Calculated properties

monolayer ZrOI2 (NbOI2 type), structural relaxation initialized in a polar state
functional: r2SCAN+rVV10
remark: it has no polar well
lattice constant along the metal–oxygen chains: 3.980 Å
repeat distance along the halogen-bridged axis: 8.254 Å
metal pairing distortion, long minus short metal–metal distance across the halide bridges: 0.000 Å